Simulation summary

Task: estimate the PET-OMat-S (machine-learned potential) result for MoW3Pt8 (space group Immm).
Answer: S-wave velocity of the polycrystalline material 2.020 km/s and Debye temperature (elastic) 271.3 K

Q: What does WC give for the triclinic Ag2Au3In2(001) surface (space group P-1) (6.6 Å thick film) (remark: doubtful)?
A: The DOS within ~0.2 eV of EF is 0.359 states/eV per atom.